Within GGA-PBEsol, Ti2NAs (R3m) is found to have a room-temperature resistivity of 20.9 μΩ·cm.
When unstrained CdSnO3 (ilmenite, R-3) is measured, the band gap is 3.07 eV. Within HSE06, ilmenite CdSnO3 ((10-10) in-plane biaxial strain of +1.2%) is found to have a calculated energy gap of 2.72 eV.
BaPb2SnTe4 (P2/m) was studied in HSE06, where its formation enthalpy equals -0.78 eV/atom.
Within HSE06, RuAg4 (R-3m) is found to have an electronic density of states near the Fermi level (within about 0.2 eV) of 0.345 states/eV per atom, a spin polarization near the Fermi level of -16.23 % and a maximum atom-resolved spin moment of 1.504 μB.
Within GGA-PBEsol, NiAgCu3 (Imm2) ((001) in-plane biaxial strain of -3%) is found to have a volume per atom of 12.0 A^3/atom.
Within HISS, NiLi7 (Fm-3m) (using the NiAg7 cell parameters) is found to have a calculated energy gap of 0.00 eV.
Within HSE06, Ba2AlTaO6 (P4/mmm) is found to have a calculated Eg (direct) of 2.616 eV.
Within r2SCAN+D3(BJ)-ATM, CsNaMgO2 (C2/c) is found to have a mh* (harmonic average over directions) of 3.084 m_e and a highest Γ-point phonon frequency of the simulation cell of 554.4 1/cm.
Within PET-MAD-S 1.6+D3(BJ) (machine-learned potential), Fr4CuBr3 (Cmmm) (remark: doubtful: it relaxed to a cell whose proportions differ from the given one's by over 8%) is found to have a formation enthalpy of -1.36 eV/atom.
Within GGA-PBEsol, YCoAl2 (Cmcm) is found to have a formation enthalpy of -0.55 eV/atom.
TaRhPt (P63/mmc) (on the lattice of TaRhCo) was studied in HSE06, where its electronic density of states near the Fermi level (within about 0.2 eV) equals 0.338 states/eV per atom.
Within GGA-PBEsol, Ca4SnP (P4/mmm) is found to have a room-temperature resistivity of 34.8 μΩ·cm.